Computed values

amorphous organosilicate dielectric (SiCOH) containing one -CH3 group per silicon atom (simulated as Si22C22O33H66), one CO2 molecule, at one cell's bottleneck, centred 0.97 Å from the nearest atom of the undisturbed glass, closest contact O to H 2.51 Å by PBE0-D3(BJ) on r2SCAN+rVV10 geometries (remark: not checked against measurements; the glass is a bond-switching model; a lower path may be missing) -> activation energy of permeability (peak of the lowest-barrier path across the glass, gas-phase reference) 0.08 eV, migration barrier from the lowest-energy site to the highest saddle point on the most favorable path through the glass 0.41 eV
amorphous SiOC (9 at.% C, no H, modeled as Si42C10O64), one Ne atom, at one cell's bottleneck, in a ring of 14 Si, 1 C and 13 O atoms, centred 2.97 Å from the nearest atom of the undisturbed glass, closest contact Ne to O 2.97 Å by r2SCAN+rVV10 (remark: not checked against measurements; the glass is a bond-switching model; the top is approximate, as no saddle converged) -> activation energy of permeability (peak of the lowest-barrier path across the glass, gas-phase reference) -0.08 eV, migration barrier from the lowest-energy site to the highest saddle point on the most favorable path through the glass 0.06 eV, ΔZPE (permeation barrier) 0.01 eV
Si2N2O with an amorphous structure, one Ar atom, at one cell's bottleneck, in a ring of 5 Si, 4 N and 1 O atoms, centred 2.05 Å from the nearest atom of the undisturbed glass, closest contact Ar to Si 2.43 Å by rev-vdW-DF2 on r2SCAN+rVV10 geometries (remark: not checked against measurements; a learned potential made the glass) -> activation energy of permeability (peak of the lowest-barrier path across the glass, gas-phase reference) 4.67 eV, migration barrier from the lowest-energy site to the highest saddle point on the most favorable path through the glass 4.06 eV
amorphous organosilica (SiCOH) with a quarter of its siloxane linkages replaced by Si-CH2-Si (represented by Si32C16O48H32), one triplet O2 molecule, at one cell's bottleneck, in a ring of 7 Si, 1 C and 6 O atoms, centred 2.02 Å from the nearest atom of the undisturbed glass, closest contact O to H 2.19 Å by r2SCAN+rVV10 (remark: not checked against measurements; the glass is a bond-switching model; the search can miss sites where the gas takes an electron or reacts) -> activation energy of permeability (peak of the lowest-barrier path across the glass, gas-phase reference) 0.78 eV, migration barrier from the lowest-energy site to the highest saddle point on the most favorable path through the glass 1.07 eV, ΔZPE (permeation barrier) 0.05 eV